DFT results

With r²SCAN, we obtain for monoclinic Mg₂Ac₄Ni₂O₁₁N (space group Pm, No. 6) (close pair) a shortest N···N pair distance d_min of 1.284 Å.